Calculated properties

compound & method & remark & thermochemical threshold energy at 0 K [eV] \\
\hline
gas-phase dissociative electron attachment e⁻ + SnMe3(NH2) → SnMe2(NH2) + CH3⁻ & CCSD(T)//ωB97X-D3(BJ) & not checked against measurements & 2.85 \\